Calculated properties

Sc8As4S3 (C2/m); rSCAN (remark: doubtful: it includes the strain energy of another functional's geometry); ΔH_f -1.7 eV atom⁻¹
monoclinic Zr₂TaSe₆ (C2/m); r2SCAN (remark: doubtful: it includes the strain energy of another functional's geometry); ΔH_f -1.3 eV atom⁻¹
tetragonal ordered Zr₀.₂₅Ti₀.₇₅N (I4/mmm); r2SCAN+rVV10; ΔH_f -2.0 eV atom⁻¹
rhombohedral HfTi₇C₄N₄ (R3m); optB88-vdW (remark: doubtful: it includes the strain energy of another functional's geometry); ΔH_f -1.5 eV atom⁻¹
cubic ScZrNi₂ (Fm3̄m); r2SCAN; ΔH_f -0.4 eV atom⁻¹
orthorhombic Ba₂Mg₂AsPO (Cmcm); SevenNet-l3i5 (machine-learned potential); ΔH_f -1.4 eV atom⁻¹
monoclinic YAl₅N₆ (P2/m); optB88-vdW (remark: doubtful: it includes the strain energy of another functional's geometry); ΔH_f -1.4 eV atom⁻¹
HfZrCTe (P-3m1); rev-vdW-DF2 (remark: doubtful: it includes the strain energy of another functional's geometry); ΔH_f -1.0 eV atom⁻¹
tetragonal CsRbH₂Br₄ (I422); PET-OMat-S (machine-learned potential); ΔH_f -1.2 eV atom⁻¹
monoclinic SrGaTaO₅ (C2/c); SCAN+rVV10 (remark: doubtful: it includes the strain energy of another functional's geometry); ΔH_f -3.0 eV atom⁻¹
monoclinic Ba₂Ta₂O₇ (C2/m); revTPSS (remark: doubtful: it includes the strain energy of another functional's geometry); ΔH_f -2.9 eV atom⁻¹
HfNiGe (P63mc); r2SCAN; ΔH_f -0.8 eV atom⁻¹
orthorhombic V₆AlFeN₂ (Amm2); r2SCAN; ΔH_f -0.6 eV atom⁻¹
tetragonal ZrInAl₂ (I4̄m2); PBEsol; ΔH_f -0.4 eV atom⁻¹
orthorhombic GaAl₇Sb₇As (Pmm2); r2SCAN; ΔH_f -0.3 eV atom⁻¹
monoclinic HgIn₂PbCl₄ (C2/m); PET-OMat-S+D3(BJ) (machine-learned potential); ΔH_f -1.0 eV atom⁻¹